compound, space group, case, theory, remark, result
B6N3AsP2, P31m, -, GFN1-xTB (tight binding), -, directionally averaged hole effective mass (harmonic mean) 0.343 m_0; arithmetic mean of the Voigt and Reuss shear moduli 157.3 GPa; Hill-averaged Young's modulus 377.9 GPa; highest zone-center phonon frequency of the computed cell 956.4 cm-1; ΔH_mix relative to B₂NP (P3m1) and B₂NAs (P3m1) 15.74 meV atom⁻¹; Poisson's ratio (Voigt–Reuss–Hill average) 0.201
ZnSnO3, C2/m, -, DFT (PBE), doubtful, directionally averaged hole effective mass (harmonic mean) 2.906 m_0
InGaAl2O6, R3, -, DFT-LDA, -, directionally averaged hole effective mass (harmonic mean) 1.680 m_0; ΔH_mix relative to GaAlO₃ (R3c) and InAlO₃ (R3c) 17.05 meV atom⁻¹
Mg2SiGeO6, R3, -, PBE+D3, doubtful, directionally averaged hole effective mass (harmonic mean) 2.309 m_0
Al4P2AsSb, Cm, -, DFT (PBEsol), -, directionally averaged hole effective mass (harmonic mean) 0.246 m_0
Hf₂ZrSi₃N₈, P1, -, DFT (PBEsol), -, directionally averaged hole effective mass (harmonic mean) 1.566 m_0; arithmetic mean of the Voigt and Reuss shear moduli 72.92 GPa; Hill-averaged Young's modulus 189.7 GPa; highest zone-center phonon frequency of the computed cell 893.3 cm-1; ΔH_mix relative to Hf₃Si₃N₈ (R3) and Zr₃Si₃N₈ (R3) 0.275 meV atom⁻¹; Poisson's ratio (Voigt–Reuss–Hill average) 0.301
YZnSiN₃, Cc, -, revPBE, doubtful, directionally averaged hole effective mass (harmonic mean) 1.564 m_0
Ga₄Al₂As₃P₃, P1, -, r2SCAN meta-GGA, -, directionally averaged hole effective mass (harmonic mean) 0.283 m_0; ΔH_mix relative to Ga₂AlP₃ (Cc) and Ga₂AlAs₃ (Cc) 7.689 meV atom⁻¹
InGa5Se6, Cm, -, PBE+D3(BJ), -, directionally averaged hole effective mass (harmonic mean) 0.189 m_0
indium scandium aluminum oxide (InSc₂AlO₆), Cm, -, DFT (PBE), doubtful, directionally averaged hole effective mass (harmonic mean) 3.930 m_0
Mg2Zn3Cd3O8, Pm, -, DFT (PBEsol), -, directionally averaged hole effective mass (harmonic mean) 0.384 m_0; ΔH_mix relative to MgZn₃O₄ (Pm) and MgCd₃O₄ (Pm) 15.99 meV atom⁻¹
HfS3, P21/m, "sheet, 1 layer", PBE+D3(BJ), -, directionally averaged hole effective mass (harmonic mean) 0.475 m_0